{"compound": "LuGa4N5", "space_group": "I4/m, tetragonal", "method": "r²SCAN", "directionally averaged hole effective mass (harmonic mean) [m0]": 0.445}
{"compound": "Sc2SbAsSe6", "space_group": "Pm", "method": "r²SCAN", "formation enthalpy [eV atom⁻¹]": -1.0}